Crystal  Space group  Method  Result
Mg₂ZnIn  P4/mmm  r²SCAN  abs(CQ) for Zn 1.94 MHz; position of the highest-frequency peak in the zinc NQR spectrum 0.582 MHz; principal EFG component Vzz at the In site -4.38 ×10²¹ V/m²; electric field gradient asymmetry η at the indium nucleus 0.00; abs(CQ) for In 81.7 MHz; position of the highest-frequency peak in the indium NQR spectrum 13.6 MHz
Ba₂Cu₃InGe₄  P4̄m2  r²SCAN  abs(CQ) for In 93.0 MHz; position of the highest-frequency peak in the indium NQR spectrum 15.5 MHz
RbBrCl  I4/mmm  r2SCAN+rVV10  abs(CQ) for Br 658 MHz; position of the highest-frequency peak in the bromine NQR spectrum 329 MHz; principal EFG component Vzz at the Cl site 8.37 ×10²¹ V/m²; electric field gradient asymmetry η at the chlorine nucleus 0.00; abs(CQ) for Cl 16.5 MHz; position of the highest-frequency peak in the chlorine NQR spectrum 8.27 MHz
Sr₂CaAl₂Ge₂  Immm  r²SCAN  abs(CQ) for Ca 1.69 MHz; position of the highest-frequency peak in the calcium NQR spectrum 0.356 MHz; principal EFG component Vzz at the Al site -1.58 ×10²¹ V/m²; electric field gradient asymmetry η at the aluminum nucleus 0.52; abs(CQ) for Al 5.62 MHz; position of the highest-frequency peak in the aluminum NQR spectrum 1.61 MHz
PbZr(BO₃)₂  R3̄c  r²SCAN  abs(CQ) for O 3.16 MHz; position of the highest-frequency peak in the oxygen NQR spectrum 0.841 MHz
Ba₃LaLuS₆  R3̄c  r2SCAN+rVV10  abs(CQ) for La 88.7 MHz; position of the highest-frequency peak in the lanthanum NQR spectrum 19.0 MHz; principal EFG component Vzz at the Lu site -4.84 ×10²¹ V/m²; electric field gradient asymmetry η at the lutetium nucleus 0.00; abs(CQ) for Lu 409 MHz; position of the highest-frequency peak in the lutetium NQR spectrum 87.6 MHz
RbInUCl₆  P3̄1c  r2SCAN+U  abs(CQ) for In 35.7 MHz; position of the highest-frequency peak in the indium NQR spectrum 5.96 MHz; principal EFG component Vzz at the Cl site 3.58 ×10²¹ V/m²; electric field gradient asymmetry η at the chlorine nucleus 0.88; abs(CQ) for Cl 7.08 MHz; position of the highest-frequency peak in the chlorine NQR spectrum 3.97 MHz
BaPt₂Cu₃  P6/mmm  r²SCAN  abs(CQ) for Cu 34.8 MHz; position of the highest-frequency peak in the copper NQR spectrum 17.5 MHz